DFT results

Ti₃GeO₈ (Cmmm, No. 65), under biaxial strain of +1.2% in the (010) plane; PBE; electron band mass: 0.88 mₑ
SrCaTiO4 (I4mm); LDA (remark: doubtful); electron band mass: 0.58 mₑ
21R-SiC, -0.75% axial strain in the [1-100] direction; GFN1-xTB (tight binding) (remark: doubtful); electron band mass: 0.57 mₑ [experiment: unstrained SiC (α, P63mc): electron mass 0.6 m_e (averaged effective mass)]
H₂Cd₂SiO₅ (Imm2, No. 44), in the H₂Zn₂SiO₅ lattice; PBEsol; electron band mass: 0.39 mₑ
Ca₂ZnO₂Cl₂ (I4/mmm, No. 139), P = 5 GPa; PBEsol+D3; electron band mass: 0.71 mₑ
Cs₂Sn₂Br₃I₃ (Pmmm, No. 47); PBE; electron band mass: 0.10 mₑ
cubic BaTiO₃ (Pm-3m, No. 221), under biaxial strain of +2.4% in the (001) plane; PBE; electron band mass: 0.62 mₑ [experiment: BaTiO3 (P4mm): electron mass 6.5 m_e (n-type)]
Al₆As₅Sb (P3m1, No. 156); PBE (remark: doubtful); electron band mass: 0.10 mₑ
TiSiC₂ (P3m1, No. 156), under biaxial strain of -0.75% in the (0001) plane; r²SCAN+rVV10; electron band mass: 0.31 mₑ
RbKH4N2 (Pm), +1.5% uniaxial strain along [100], other dimensions held; r²SCAN; electron band mass: 0.44 mₑ
Mg₃Zn₃S₅Se (P3m1, No. 156), uniaxial [11-20] strain of -2.25%, laterally clamped; LAK; electron band mass: 0.26 mₑ
AlGa₃AsP₃ (R3m, No. 160); r²SCAN; electron band mass: 0.36 mₑ
HgCaOSe (P3m1, No. 156); PBE (remark: doubtful: the gap is so narrow that the bands may be inverted); electron band mass: 0.09 mₑ
Al3PAs2 (Cm); WC (remark: doubtful); electron band mass: 0.31 mₑ
Li₄CaB₂O₆ (Pnnm, No. 58); PBE; electron band mass: 0.62 mₑ
Ga₂AlBN₄ (Pm, No. 6); PBE; electron band mass: 0.29 mₑ